Simulation summary

formula; space group; system; theory; remark; net spin moment [Bohr magnetons per atom]
Ru6CoNi3; P4mm; -; vdW-DF-cx; doubtful; 0.1
FeInO4; I41md; -; HSE12s; -; 0.0
ZrTaFe2Ir2Ga2; P-4m2; -; GGA-PBEsol; -; 0.1
Zr2VS4Te2; Cm; under +4.5% shear between [010] and [001]; rev-vdW-DF2; -; 0.1
TiWCo5CuAl4; Pmmm; -; r2SCAN meta-GGA; -; 0.2
CrFe2Rh; I4/mmm; -; PBEsol+SOC; doubtful; 0.6
CuCo2Sn2; Pmma; (100) biaxial strain, ε∥ = +1.6%, ε⊥ = 0; TASK; -; 0.4
Ir5Mn; Pm; P = 4 GPa; GGA-PBEsol; -; 0.2